Relaxed structures from a DFT study of the aqueous cleavage of the Si-Si bond of SiH3-SiH3 (a cluster model of silicon) by OH⁻; 6 further explicit waters

They can include metastable forms and fragments. Learned potentials proposed many of the starting structures.

The reactants' complex (19 H, 7 O and 2 Si atoms, charge -1, singlet), relaxed in B3LYP-D4 in a continuum of water:
28
pbc="F F F"
Si -1.137 -1.754 -1.619
Si 1.015 -2.682 -1.746
O 1.173 1.371 -1.589
O -2.121 -0.432 2.309
O 1.725 0.316 0.699
O -1.751 2.136 1.261
O -1.403 2.185 -1.51
O 0.871 2.325 2.093
O 0.457 -1.464 2.096
H -1.203 -0.678 -0.605
H -2.116 -2.814 -1.253
H -1.526 -1.196 -2.941
H 1.445 -3.194 -0.418
H 1.022 -3.816 -2.709
H 2.002 -1.671 -2.208
H 1.375 0.722 -2.278
H -1.221 -0.826 2.223
H -2.033 0.461 1.903
H 2.681 0.197 0.784
H 1.415 0.917 -0.7
H -1.673 2.152 0.279
H -0.823 2.252 1.582
H -0.456 1.886 -1.582
H -1.401 3.103 -1.819
H 1.258 1.529 1.578
H 0.942 2.082 3.028
H 0.981 -0.801 1.521
H 0.504 -2.308 1.624

The products' complex (19 H, 7 O and 2 Si atoms, charge -1, singlet), relaxed in B3LYP-D4 in a continuum of water:
28
pbc="F F F"
Si -0.703 1.147 2.383
Si 3.114 1.04 1.046
O -0.9 0.414 0.96
O -1.887 -2.176 -1.499
O -0.425 1.727 -1.28
O -3.245 -0.194 -0.083
O 1.927 -1.432 -1.673
O 0.138 -1.917 0.414
O -0.336 -0.406 -3.045
H 0.328 2.232 2.333
H -0.261 0.205 3.458
H -1.961 1.791 2.877
H 4.331 0.454 0.43
H 3.519 2.031 2.074
H 2.31 1.716 0
H 0.268 -2.421 1.23
H -0.927 -1.052 -2.594
H -2.48 -1.509 -1.078
H 0.463 2.106 -1.206
H -0.574 1.249 -0.406
H -3.503 0.559 -0.636
H -2.379 0.084 0.348
H 2.317 -0.034 1.682
H 1.418 -1.653 -0.862
H -1.172 -2.277 -0.832
H -0.234 -1.017 0.692
H -0.38 0.394 -2.467
H 1.235 -1.062 -2.264

An intermediate (19 H, 7 O and 2 Si atoms, charge -1, singlet), relaxed in B3LYP-D4 in a continuum of water:
28
pbc="F F F"
Si -0.57 -1.105 -2.079
Si 1.688 -0.836 -2.686
O -0.205 -1.634 -0.289
O -2.285 -1.356 1.344
O -1.085 2.35 -0.013
O 1.661 -0.212 1.08
O 1.652 2.283 -0.16
O 0.715 0.588 3.478
O -1.753 1.158 2.351
H -0.931 -0.596 -3.534
H -1.335 0.03 -1.463
H -1.226 -2.43 -2.331
H 1.941 -1.473 -4.015
H 1.987 0.618 -2.876
H 2.748 -1.354 -1.769
H 0.134 -2.542 -0.246
H -3.082 -1.399 0.794
H -1.521 -1.489 0.707
H -1.322 1.954 0.868
H -1.286 1.639 -0.647
H 1.722 0.652 0.611
H 0.968 -0.724 0.58
H 0.664 2.365 -0.134
H 1.87 2.196 -1.1
H 0.676 -0.177 4.073
H 1.091 0.236 2.625
H -2.01 0.267 2.007
H -0.905 0.991 2.826

An intermediate (19 H, 7 O and 2 Si atoms, charge -1, singlet), relaxed in B3LYP-D4 in a continuum of water:
28
pbc="F F F"
Si -0.763 1.117 3.286
Si 2.644 0.595 0.763
O -0.42 0.576 1.756
O -2.405 -0.77 -1.59
O -1.534 1.607 -0.624
O 1.166 -2.482 -0.672
O 0.696 1.502 -2.284
O -1.174 -1.897 0.668
O 0.08 -1.126 -2.857
H -2.229 0.999 3.463
H -0.354 2.534 3.457
H -0.071 0.297 4.312
H 3.195 -0.746 0.274
H 3.886 1.041 1.52
H 2.921 1.368 -0.528
H -1.713 -1.614 -0.103
H -0.851 -1.073 -2.548
H -3.329 -0.78 -1.881
H -0.731 1.661 -1.197
H -1.189 1.298 0.242
H 0.355 -2.311 -0.128
H 1.847 -1.902 -0.286
H 0.58 0.596 1.474
H 1.471 1.494 -1.695
H -2.22 0.152 -1.267
H -0.944 -1.052 1.115
H 0.554 0.552 -2.526
H 0.533 -1.635 -2.143
